diamond cubic Si (space group Fd-3m), B on Si's site next to interstitial Ni, in its lowest form at each charge
functional: DD-r2SCAN
V_rel (q = 0): -12.8 Å^3
lowest (most negative or least positive) strain derivative of the formation energy among defect orientations, (001) biaxial tension, q = 0: 66 meV/%
largest (most positive or least negative) strain derivative of the formation energy among defect orientations, (001) biaxial tension, q = 0: 117 meV/%
strain derivative of the defect formation energy for uniaxial stress along [110] (tensile strain positive), charge state 0, minimum over defect orientations: 23 meV/%
highest slope of formation energy vs. tensile strain among defect orientations, uniaxial stress along [110], charge 0: 59 meV/%

4H-SiC (space group P63mc), Au on Si's site, in its lowest form at each charge
functional: DD-r2SCAN
remark: not checked against measurements
trace of the relaxation volume tensor for q = -1, EF at the VBM: 9.5 Å^3
relaxation volume in charge state -1 with the Fermi level at the conduction band minimum: 9.1 Å^3
linear strain dependence of the formation energy under in-plane biaxial tension on (001), defect charge -1, Fermi level pinned at the valence band edge: -144 meV/%
rate of change of formation energy with axial tensile strain, stress applied along [100] only, charge -1, electron chemical potential at the valence band maximum: -58 meV/%

ferroelectric orthorhombic HfO₂, In interstitial defect, lowest-energy structure on the migration pathway
functional: hybrid DFT (HSE06)
remark: a rival form or path lies close; not checked against measurements
trace of the relaxation volume tensor for q = +1, EF at the VBM: 20.4 Å^3
relaxation volume in charge state +1 with the Fermi level at the conduction band minimum: 21.8 Å^3

C (space group Fd-3m), B on C's site next to B on C's site, in its lowest form at each charge
functional: hybrid DFT (HSE06)
remark: the pair may not be bound
trace of the relaxation volume tensor for q = -2, EF at the VBM: 3.8 Å^3
relaxation volume in charge state -2 with the Fermi level at the conduction band minimum: 2.1 Å^3
linear strain dependence of the formation energy under in-plane biaxial tension on (001), defect charge -2, Fermi level pinned at the valence band edge: -197 meV/%
strain derivative of the defect formation energy for uniaxial stress along [110] (tensile strain positive), charge state -2, EF at the VBM, minimum over defect orientations: -99 meV/%
maximum strain derivative of the defect formation energy over orientations, uniaxial tension along [110], charge state -2, Fermi level at the VBM: -97 meV/%

w-AlN, C substituting for N complexed with a H interstitial defect, most favourable atomic arrangement for each defect charge
functional: DFT (r2SCAN)
remark: not checked against measurements
trace of the relaxation volume tensor for q = +1, EF at the VBM: 5.6 Å^3
relaxation volume in charge state +1 with the Fermi level at the conduction band minimum: 12.3 Å^3
linear strain dependence of the formation energy under in-plane biaxial tension on (001), defect charge +1, Fermi level pinned at the valence band edge: -59 meV/%
strain derivative of the defect formation energy for uniaxial stress along [100] (tensile strain positive), charge state +1, EF at the VBM, minimum over defect orientations: -55 meV/%
maximum strain derivative of the defect formation energy over orientations, uniaxial tension along [100], charge state +1, Fermi level at the VBM: -4 meV/%

alpha-Al₂O₃, F substituting for O complexed with an Al-site vacancy, most favourable atomic arrangement for each defect charge
functional: hybrid DFT (HSE06)
remark: not checked against measurements
V_rel (q = 0): 4.0 Å^3

InGaZnO₄ (space group P2/m, No. 10), antisite Zn on the In sublattice, no cation disorder, lowest-energy defect geometry at each charge
functional: hybrid DFT (HSE06)
remark: not checked against measurements
trace of the relaxation volume tensor for q = -1, EF at the VBM: -4.7 Å^3
relaxation volume in charge state -1 with the Fermi level at the conduction band minimum: -8.4 Å^3
linear strain dependence of the formation energy under in-plane biaxial tension on (001), defect charge -1, Fermi level pinned at the valence band edge: 30 meV/%
rate of change of formation energy with axial tensile strain, stress applied along [100] only, charge -1, electron chemical potential at the valence band maximum: 26 meV/%

wurtzite GaN (space group P63mc), F on N's site next to interstitial H, in its lowest form at each charge
functional: DD-r2SCAN
remark: not checked against measurements
trace of the relaxation volume tensor for q = +1, EF at the VBM: 8.8 Å^3
relaxation volume in charge state +1 with the Fermi level at the conduction band minimum: 14.8 Å^3
linear strain dependence of the formation energy under in-plane biaxial tension on (001), defect charge +1, Fermi level pinned at the valence band edge: -185 meV/%
strain derivative of the defect formation energy for uniaxial stress along [100] (tensile strain positive), charge state +1, EF at the VBM, minimum over defect orientations: -102 meV/%
maximum strain derivative of the defect formation energy over orientations, uniaxial tension along [100], charge state +1, Fermi level at the VBM: -3 meV/%